DFT results

TlBiO4 in Fdd2 by r2SCAN -> density 9.31 g/cm³, cohesive energy 3.43 eV/atom, states at Fermi level 0.15 per eV per atom